rev-vdW-DF2 predicts that the H-transfer step from adsorbed CH₃CH₂OH to the Mo(110) surface, CH₃CH₂OH* → CH₃CH₂O* + H* (remark: not checked against measurements) has an energy of reaction with all species adsorbed separately of -1.61 eV.

RPBE//rev-vdW-DF2 predicts that splitting of CHCHO* into co-products HCO* and CH* on the (101̄1) face of ruthenium (remark: not checked against measurements) has an energy of reaction with all species adsorbed separately of -0.81 eV.